Computed values

formula	space group	functional	ΔHf [eV per atom]
Au1 Cu2 Pd1	R3m	BLYP	-0.01